Simulation summary

## double perovskite CrNbO6Sr2, spin-restricted
LDA+U results
remark: doubtful: it includes the strain energy of another functional's geometry
ΔE vs. ferromagnetic start: 2525 meV per Cr atom

## Cl2CrF4La in #139, ↑↓↑↓ spin stacking of (001) planes
PBE0 results
remark: doubtful: it includes the strain energy of another functional's geometry
ΔE vs. ferromagnetic start: -1.23 meV per Cr atom